compound  space group  functional  modulus of rigidity (G) [GPa]  tensile modulus [GPa]
strontium copper niobium oxide Sr₃CuNb₂O₉  C2/m, no. 12  r2SCAN+U+rVV10  69  180
Li₂GaRhTi₂O₈  P2₁2₁2₁, no. 19  r2SCAN+U  64  167
LiRhSeS  R3m, no. 160  r²SCAN  21  55
ScAu₂ intermetallic  I4/mmm, no. 139  r²SCAN  52  137
La₂Ir₃Al₉ intermetallic  Cmcm, no. 63  r²SCAN  82  203
vanadium tungsten oxide V₂W₂O₁₁  C2/m, no. 12  r2SCAN+U+rVV10  62  162
Li3Zr2Ir4Te12  P2/m  r2SCAN+D4  30  75
Ba4NiSe3  I4/mmm  r2SCAN+rVV10  22  54